Computed values

Formula	Space group	Case	Functional	Remark	Result
In₂SnSe₃	P2₁/m	-	PBEsol	-	B0 23 GPa
Ti₄Co₃	P6₃/m	(0001) surface, 8.4 Å slab	PBEsol	-	near-Fermi-level density of states (DOS, window half-width ≈ 0.2 eV) 1.091 states/eV per atom
Ti₄O₅	I4/m	-	PBEsol+DMFT	-	maximum dynamically screened moment of a d shell in the paramagnetic state 0.180 Bohr magnetons; largest instantaneous d-shell magnetic moment 1.435 Bohr magnetons; quasiparticle mass enhancement 1/Z 1.372
Cs₂CaClI₃	Immm	(010) surface, 9.1 Å slab	r2SCAN	-	E_surf 0.16 J m-2
Ba₅Ca	Amm2	(010) surface, 8.5 Å slab	HSE06	doubtful: the cells may differ in a second way, such as a distortion that only some of them made, so their differences needn't come from the stated change	near-Fermi-level density of states (DOS, window half-width ≈ 0.2 eV) 1.242 states/eV per atom
ZrMn₆AlSn₅	P6̄m2	Sb_Sn defect (site 2 of 4), doped with 6.67% antimony	PBEsol	-	cell length a 5.265 Å; lattice parameter c 8.732 Å; average distance from the dopant site to its 6 nearest neighbors 2.613 Å; change in average atomic volume -0.033 %
Ba8RhAu4	R-3m	In substituting for Au (site 1 of 2), 1 in 8	PBEsol	-	substitutional energy 0.95 eV
Y₆ScGaN₈	P2/m	neutral Liᵢ defect, simulation box of 32 atoms	r2SCAN	doubtful: a reported test of magnetic order or of stability may not show what is said of it	maximum host-atom displacement 1.018 Å
MgHgSe2	I-42d	(110) surface, 4.2 Å film	r2SCAN	-	E_surf 0.30 J m-2
Sn₆GeSi₉	Cm	B_Si defect (site 8 of 9), on 1 of 27 sublattice sites	r²SCAN+rVV10	-	substitutional energy 1.21 eV
ScV₂Ga₄	I4/mmm	neutral Ga_V defect, simulation box of 28 atoms	r2SCAN	doubtful: the cells may be in different spin or electronic states, so their differences needn't come from the stated change	near-Fermi-level density of states (DOS, window half-width ≈ 0.4 eV) 0.412 states/eV per atom; near-EF spin polarization -11.61 %; total spin magnetic moment of the cell 1.195 Bohr magnetons; largest local spin magnetic moment μ_spin 1.487 Bohr magnetons
WMo₂Ge₆	Immm	-	optB88-vdW	-	near-Fermi-level density of states (DOS, window half-width ≈ 0.2 eV) 0.242 states/eV per atom
HfNi₆Si₄	P6̄m2	neutral V_Ni defect (11-fold site), 33-atom cell, μi = μi(pure element)	r²SCAN+rVV10	-	formation enthalpy 1.76 eV
ZrTi₃NbN₅	R3m	neutral Zr_Ti defect (site 1 of 3), 40-atom cell, μi = μi(pure element)	r2SCAN	-	formation enthalpy 0.11 eV
ZrTiZnGa	I4̄m2	-	PBEsol	-	Debye temperature from elastic constants 354.9 K
MgHgTe₂	Pmn2₁	-	LMBJ	-	CBM effective mass 0.16 m₀
MgGaNO	Pca21	(100) surface, 8.4 Å film	r²SCAN+SOC	-	E_vac − E_CBM 3.09 eV
LaPd₂Ga	R3̄m	(112̄0) surface, 13.1 Å slab	rev-vdW-DF2	-	near-Fermi-level density of states (DOS, window half-width ≈ 0.2 eV) 0.582 states/eV per atom
Zr₂TiN₂	C2/m	(010) surface, 9.2 Å slab	r²SCAN+SOC	-	near-Fermi-level density of states (DOS, window half-width ≈ 0.2 eV) 0.455 states/eV per atom
Ru4TaNb3C6	P1	-	PET-OMat-S (machine-learned potential)	-	B0 186 GPa
BaPbMgN₆Ge₆O₆	R3	-	HSE06	-	average volume per atom 16.2 Å3/atom
Ag₄In₄Te₇Se	P1	-	r2SCAN	doubtful: the gap is so narrow that the bands may be inverted	hole effective mass mh* harmonically averaged over directions 0.204 m₀
Al₄Hf₂NbC₆	R3̄m	Zr_Hf defect, on 1 of 8 sublattice sites	HSE06	-	substitutional energy 0.05 eV
Mg6RhIn2	P31m	Cd substituting for In, 1 in 12	r²SCAN+SOC	doubtful	near-Fermi-level density of states (DOS, window half-width ≈ 0.4 eV) 0.352 states/eV per atom
Mg₂Cd₃S₅	R3̄m	(112̄0) surface, 5.6 Å slab	PBEsol	-	E_surf 0.94 J m-2
MnPd₅Bi	P4/mmm	neutral V_Mn defect, simulation box of 28 atoms	PBEsol	-	near-Fermi-level density of states (DOS, window half-width ≈ 0.4 eV) 0.632 states/eV per atom; near-EF spin polarization 15.00 %; total spin magnetic moment of the cell 12.93 Bohr magnetons; largest local spin magnetic moment μ_spin 3.953 Bohr magnetons
Ti₃Nb₃C₂N₄	Pm	neutral V_N defect (next to 5 Nb and 1 Ti), simulation box of 24 atoms	PBEsol	-	near-Fermi-level density of states (DOS, window half-width ≈ 0.4 eV) 0.390 states/eV per atom
NiCuAl2	Fm-3m	Zn substituting for Al, 1 in 16	r2SCAN	-	substitutional energy 0.53 eV
Ag₂InSe₂S	Cc	Ga_In defect, on 1 of 6 sublattice sites	r2SCAN	-	substitutional energy -0.09 eV
Sc₄AgZn₂Al	R3̄m	(101̄0) surface, 6.8 Å slab	PET-MAD-S 1.6 (machine-learned potential)	-	E_surf 1.52 J m-2
Au₂Sn₂Sb	Cmc2₁	(010) surface, 6.3 Å slab	HSE12s	-	computed Eg 0.00 eV
TaNb₃Cr₈	P4̄m2	-	PET-OMat-S (machine-learned potential)	-	VRH shear modulus G 63.87 GPa; Young's modulus (Voigt–Reuss–Hill average) 174.7 GPa; highest Γ-point phonon frequency of the simulation cell 394.0 cm⁻¹; formation energy referenced to the Fd3̄m phases of TaCr₂ and NbCr₂ -0.729 meV per atom; Poisson's ratio from the Hill-averaged bulk and shear moduli 0.368; longitudinal wave speed cL in a polycrystal 5.931 km/s